{"compound": "5-layer stack of WS2 in AbA BcB CaC AcA CaC stacking", "system": "stacking listed bottom to top, anions in uppercase", "method": "DFT-LDA", "remark": "not checked against measurements", "in-plane lattice constant held at the single-layer value [Å]": 3.131, "Δφ (electrostatic potential in vacuum, above minus below) [mV]": -158.9, "vertical 2D polarization (up is positive) [pC/m]": -1.407}
{"compound": "parallel-oriented WSe2 bilayer during a lateral shift of its top layer from AbA BcB to AbA CaC stacking", "system": "under 4 GPa of vertical compressive stress, atomic planes lettered upward, capitals mark anions", "method": "r2SCAN+rVV10", "remark": "not checked against measurements", "in-plane lattice constant held at the single-layer value [Å]": 3.303, "shift in the vacuum electrostatic potential step, Δ(V_above − V_below) [mV]": 189.4, "switchable 2D polarization (half the absolute change in out-of-plane dipole moment per unit area) [pC/m]": 0.838, "sliding energy barrier [meV per unit cell]": 37.66, "interlayer slip barrier per unit interface area [meV/Å^2]": 3.986, "ideal interlayer shear strength [MPa]": 1046}
{"compound": "AbA BcB CbC polytype of 3-layer MoS2", "system": "stacking listed bottom to top, anions in uppercase", "method": "rev-vdW-DF2", "remark": "not checked against measurements", "in-plane lattice constant held at the single-layer value [Å]": 3.163, "binding energy per interface between layers [meV/Å^2]": 22.68, "Δφ (electrostatic potential in vacuum, above minus below) [mV]": -63.0, "vertical 2D polarization (up is positive) [pC/m]": -0.558}
{"compound": "5-layer stack of BN in Ab Ca Ac Ba Ab stacking", "system": "stacking listed bottom to top, anions in uppercase", "method": "rev-vdW-DF2", "remark": "not checked against measurements", "in-plane lattice constant held at the single-layer value [Å]": 2.509, "binding energy per interface between layers [meV/Å^2]": 21.24, "Δφ (electrostatic potential in vacuum, above minus below) [mV]": -281.4, "vertical 2D polarization (up is positive) [pC/m]": -2.492}